* extra Ir atom in ordinary-density amorphous SiO2 built by bond switching, -1 charge state, Fermi level at the middle of the gap, averaged over supercells using the most stable site in each: DD-PBE0 on r²SCAN geometries (remark: not checked against measurements; the glass is a bond-switching model) solution energy relative to a free Ir atom 0.69 eV
* Ni adlayer on the Al-terminated NiAl(100) surface, slab cell with a surface area of 1.0 nm²: RPBE//rev-vdW-DF2 (remark: not checked against measurements) average formation energy per adsorbate with respect to solid Ni, 1.0 adsorbates/nm² -0.38 eV, average formation energy per adsorbate with respect to solid Ni, 10.0 adsorbates/nm² -0.41 eV, average formation energy per adsorbate with respect to solid Ni, 12.1 adsorbates/nm² -0.40 eV, average formation energy per adsorbate with respect to solid Ni, 23.1 adsorbates/nm² -0.09 eV
* Ge dangling bond backed by two Si and one Ge near the interface of SiO2 on relaxed Si0.5Ge0.5(001), 0.5 Å into the Si0.5Ge0.5 from interface 2, total charge 0, reaction: Ge• + HF → Ge-F + H: r2SCAN (remark: one path at one site in one model; the released atom ends up bonded, not free; only H's modes are counted; not checked against measurements) ZPE correction to the forward barrier (H) -0.173 eV, ZPE correction to the forward barrier (D) -0.123 eV, change in reverse barrier height due to zero-point energy, H case -0.098 eV, ZPVE correction to the reverse reaction barrier with D -0.070 eV, zero-point energy contribution to ΔE of reaction, with hydrogen -0.075 eV, ΔE_ZPE (reaction, D) -0.053 eV
* bare a-InGaZnO4 surface, one impact of a neutral 15 eV Ar atom, θ_i = 0°, aim point 0.1 Å off the centre of the largest gap between the top atoms, impact parameters 1.13 Å to O (1.8 Å below the top) and 1.83 Å to Zn (2.4 Å below the top), T = 0 K, depth zero at the host's topmost atom and positive inward: r²SCAN molecular dynamics (remark: the total energy wasn't well conserved; one trajectory, not a mean; a learned potential made the glass) projectile kinetic energy at 58 fs 5.56 eV, projectile kinetic energy at 87.4 fs 1.92 eV, projectile kinetic energy at 165.4 fs 1.76 eV, projectile kinetic energy at 228.4 fs 1.78 eV, projectile kinetic energy at 270.4 fs 1.74 eV
* SiH2Cl2* → SiHCl2* + H* on the Ni-terminated δ-Ni2Si(100) surface (b < a < c setting) with 13.4 Si/nm² preadsorbed, slab cell with a surface area of 1.05 nm²: rev-vdW-DF2 (remark: this method missed its lab check on clean surfaces' barriers; the surface itself rearranges) E_a from the adsorbed reactant 0.55 eV, reverse barrier height, E_b,rev, from products at infinite separation on the surface 1.89 eV, transition-state energy relative to the gas-phase reactant 0.12 eV
* Cl loss from SiClI* to give SiI* and Cl* on the Si-terminated (210) facet of HfSi (axis convention b < c < a): rev-vdW-DF2 (remark: this method missed its lab check) E_a from the adsorbed reactant 0.11 eV
* bare AlN (10-10) substrate, surface Al atom (bonded to 3 N, and to O of the adsorbate; level with the adsorbate-free surface's top heavy atom; one of 2 alike) beside reacted hexafluoroacetylacetone (enol) (split into C5H2F5O2 (on Al and N) and F (on Al)), at a coverage of 1.08/nm²: r²SCAN+rVV10 (remark: other products may be lower) minimum Al–N bond length 1.83 Å, distance from Al to its farthest bonded N neighbor 1.95 Å, d(Al–O_ads) 1.83 Å
* transition state of the gas-phase ligand exchange Mo(CH2CHCH2)Cp(CO)2 + SiCl4 → MoCpCl(CO)2 + SiCl3CH2CHCH2, via the spin-singlet route: ωB97X-D3(BJ) Mo···C separation in the bond undergoing cleavage 2.15 Å, Mayer bond order (MBO) of the Mo–C bond being broken 1.55, Si···Cl separation in the bond undergoing cleavage 2.93 Å, Mayer bond order (MBO) of the Si–Cl bond being broken 0.27, bond-forming Mo···Cl distance 3.53 Å, MBO(Mo···Cl) for the bond being formed 0.10
* reaction MoO2(acac)2(g) + 6 SiH4(g) → Mo(s) + 2 CH2CCHCCH(g) + 6 SiO(g) + 15 H2(g), acac: acetylacetonate: CCSD(T) with measured sublimation enthalpies enthalpy of reaction at 298 K 14.10 eV
* aqueous-phase Si–O bond scission by H3PO4 + H3O⁺ in the SiO2 model cluster Si(OH)2F-OSi(OH)3, associative mechanism, not the lowest pathway located, 3 additional explicit waters, preformed etchant complex at 1 mol/L: ωB97M-V/SMD//B3LYP-D4 (remark: this method missed its lab check) Gibbs energy of activation at 25 °C taken as the largest increase from the reactants or any preceding minimum 63.8 kJ mol⁻¹
* diamond cubic elemental silicon [Fd-3m], Ge_Si-N_i complex, total magnetization (μB): 0 for q = +1, 1 for q = 0: r2SCAN (remark: such barriers missed their lab check, and real ones can be far lower) classical barrier for hole capture at charge state 0 (configuration-coordinate diagram) 0.03 eV, Marcus barrier for hole capture in charge state 0 0.03 eV
* 3C-gallium monophosphide, V_P-H_i complex, charge +1, spin 1/2, about Cs symmetry, nucleus: Ga with 3 P at 2.31 to 2.32 Å, 4.03 Å from the atom with the most spin, mean of 2 alike: DD-PBE0 on HSE06 geometries (remark: this charge is never the stable one; the isotropic part lacks core polarization) A_iso(⁶⁹Ga) 61.2 MHz, anisotropic part (A∥ − a_iso)/2 of the ⁶⁹Ga hyperfine interaction 17.0 MHz